Simulation summary

Task: estimate the r2SCAN on HSE06 geometries result for the vacancy–F complex (V(Si)–F(O)) in low quartz (SiO2) (charge 0, spin 1/2, about C1 symmetry, nucleus: O with 1 Si at 1.65 Å, with the most spin).
Answer: quadrupole coupling eQVzz/h of ¹⁷O -15.3 MHz and net spin on the atom (in its Voronoi cell) 0.900 electrons

Task: estimate the r2SCAN on HSE06 geometries result for an O vacancy (V(O)) in polar orthorhombic HfO2 in #29 (charge -1, spin 1/2, on the O site with 4 Hf at a mean 2.18 Å, about C1 symmetry, nucleus: O with 3 Hf at 2.04 to 2.13 Å, 4.41 Å from the atom with the most spin) (remark: the electron may be partly the host's own).
Answer: quadrupole coupling eQVzz/h of ¹⁷O 1.41 MHz and net spin on the atom (in its Voronoi cell) 0.028 electrons